First-principles data

compound & system & method & remark & segregation energy at the most favourable site relative to the corresponding bulk RuAl site, negative if bound [eV] \\
\hline
Cu substituting for Ru at the Σ9 (221)[1-10] symmetric tilt grain boundary in CsCl-type RuAl & 1.25 solute atoms per nm² & PBEsol & not checked against measurements & -0.17 \\